First-principles data

We ran r2SCAN+rVV10 on a slab model of the orthorhombic Pca21 ZrO₂ (011) surface (free-standing, 8 cation layers) (polar axis c, with 1 H2O taken up on each face and 1 × (H⁺ taken off on the positive face and H⁺ added on the negative face) per 38 Å² cell) (remark: not checked against measurements) and found that its longitudinal surface stress along the 5.27 Å edge of the surface cell (negative if compressive) is -0.34 N/m, its surface stress perpendicular to the 5.27 Å cell edge (tensile positive) is 1.96 N/m and its unsigned shear surface stress along the cell's 5.27 Å side is 0.21 N/m.

We ran r2SCAN+rVV10 on a free-standing (110) film of 8 cation layers cut from monoclinic (P21/c) Hf0.5Zr0.5O2 (Hf and Zr in alternate planes, with 3 × (O replaced by NH) on each face per 38 Å² cell) (remark: not checked against measurements) and found that its longitudinal surface stress along the 5.27 Å edge of the surface cell (negative if compressive) is -2.17 N/m, its surface stress perpendicular to the 5.27 Å cell edge (tensile positive) is 1.07 N/m and its unsigned shear surface stress along the cell's 5.27 Å side is 0.15 N/m.